Calculated properties

Sn2AuAg in P4/mmm by LDA => lowest q = 0 optical phonon frequency ν_opt (minus sign if imaginary) 38.49 cm⁻¹
In2O3 in P63/mmc, at p = 4 GPa by SevenNet-l3i5 (machine-learned potential) => lowest q = 0 optical phonon frequency ν_opt (minus sign if imaginary) 65.39 cm⁻¹
Be2LiNaSb2 in P-3m1, +3.6% uniaxial deformation along [11-20] by HSE06 => lowest q = 0 optical phonon frequency ν_opt (minus sign if imaginary) 52.76 cm⁻¹
SrPbSO6 in P312, on the lattice of CaPbSO6 by r2SCAN => lowest q = 0 optical phonon frequency ν_opt (minus sign if imaginary) -57.03 cm⁻¹, average high-frequency dielectric constant 3.946, static refractive index n(0) averaged over directions 1.986, Δn (ne − no) -0.347
AuS2Cl in C2221 by r2SCAN+D4 => lowest q = 0 optical phonon frequency ν_opt (minus sign if imaginary) 46.90 cm⁻¹
Zn2HgSeTe2 in Imm2 by Stillinger-Weber (force field) => lowest q = 0 optical phonon frequency ν_opt (minus sign if imaginary) 54.90 cm⁻¹
CaCdSn2O6 in Imm2 by PBEsol => lowest q = 0 optical phonon frequency ν_opt (minus sign if imaginary) 39.18 cm⁻¹, average high-frequency dielectric constant 4.821, static refractive index n(0) averaged over directions 2.196
CdSnAg2Cl6 in R3 by r2SCAN => lowest q = 0 optical phonon frequency ν_opt (minus sign if imaginary) 39.73 cm⁻¹
GeTe in Cmcm by r2SCAN+rVV10 => lowest q = 0 optical phonon frequency ν_opt (minus sign if imaginary) 16.58 cm⁻¹
PbAgSeI in R3m by PBEsol => lowest q = 0 optical phonon frequency ν_opt (minus sign if imaginary) 46.99 cm⁻¹, average high-frequency dielectric constant 13.50, static refractive index n(0) averaged over directions 3.674
Ga3InSe4Te2 in Cm by HSE06 => lowest q = 0 optical phonon frequency ν_opt (minus sign if imaginary) 39.08 cm⁻¹
Pd5Co in P-62m by PBEsol => lowest q = 0 optical phonon frequency ν_opt (minus sign if imaginary) 104.7 cm⁻¹
V3SnCGe3 in P3m1, constrained to the SnSi3CGe3 lattice by r2SCAN => lowest q = 0 optical phonon frequency ν_opt (minus sign if imaginary) -54.01 cm⁻¹
PbCaK2O4 in P2/m by r2SCAN => lowest q = 0 optical phonon frequency ν_opt (minus sign if imaginary) 87.03 cm⁻¹
SrZnC2O6 in R-3, -0.75% biaxial strain in the (10-10) plane by r2SCAN => lowest q = 0 optical phonon frequency ν_opt (minus sign if imaginary) 74.09 cm⁻¹, average high-frequency dielectric constant 2.853, static refractive index n(0) averaged over directions 1.689
InScSe2 in P63/mmc by HSE03 => lowest q = 0 optical phonon frequency ν_opt (minus sign if imaginary) 35.97 cm⁻¹
NbV2C2 in C2/c by PET-OMat-S (machine-learned potential) => lowest q = 0 optical phonon frequency ν_opt (minus sign if imaginary) 181.4 cm⁻¹
AgBr3 in R-3m by PET-MAD-S 1.6 (machine-learned potential) => lowest q = 0 optical phonon frequency ν_opt (minus sign if imaginary) 44.73 cm⁻¹
ZrP2O6F2 in P-3m1, +3% biaxial strain in the (0001) plane by HSE06+D3(BJ) => lowest q = 0 optical phonon frequency ν_opt (minus sign if imaginary) 73.38 cm⁻¹
NiCu5 in P4/mmm by PBEsol => lowest q = 0 optical phonon frequency ν_opt (minus sign if imaginary) 95.62 cm⁻¹
Mo3As in Pm-3n, on the lattice of Nb3As by PBEsol => lowest q = 0 optical phonon frequency ν_opt (minus sign if imaginary) 57.07 cm⁻¹, electron-phonon interaction constant lambda 1.273, electronic mean free path at T = 300 K 1.945 nm
MgRbSbI6 in P312, at p = 8 GPa by vdW-DF-C09 => lowest q = 0 optical phonon frequency ν_opt (minus sign if imaginary) -51.20 cm⁻¹
MgGeP2 in Pna21 by PBEsol => lowest q = 0 optical phonon frequency ν_opt (minus sign if imaginary) 72.08 cm⁻¹, average high-frequency dielectric constant 9.575, static refractive index n(0) averaged over directions 3.094
fluorite-type CoSi2, sheared by +2.25% between the [110] and [001] axes by HSE06 => lowest q = 0 optical phonon frequency ν_opt (minus sign if imaginary) 333.6 cm⁻¹
Mg4PbTe3Se2 in C2/m by PBEsol => lowest q = 0 optical phonon frequency ν_opt (minus sign if imaginary) 51.21 cm⁻¹
PdCuNiSn2 in P3m1 by SevenNet-0 (machine-learned potential) => lowest q = 0 optical phonon frequency ν_opt (minus sign if imaginary) 51.43 cm⁻¹
TaRu5 in Cmmm by r2SCAN => lowest q = 0 optical phonon frequency ν_opt (minus sign if imaginary) 101.0 cm⁻¹
davemaoite (CaSiO3) in Pm-3m, +2% uniaxial deformation along [001] by rigid-ion Morse (force field) => lowest q = 0 optical phonon frequency ν_opt (minus sign if imaginary) 215.5 cm⁻¹
Ti2RhAl3 in P3m1 by PBEsol => lowest q = 0 optical phonon frequency ν_opt (minus sign if imaginary) 52.00 cm⁻¹
As2S3 in Pnma by LDA => lowest q = 0 optical phonon frequency ν_opt (minus sign if imaginary) 12.65 cm⁻¹
Mn3Co in Pm-3m by PBEsol (remark: doubtful) => lowest q = 0 optical phonon frequency ν_opt (minus sign if imaginary) 135.6 cm⁻¹
cubic Hf3N4 in I-43d, +1.5% uniaxial deformation along [110] by HISS => lowest q = 0 optical phonon frequency ν_opt (minus sign if imaginary) 93.05 cm⁻¹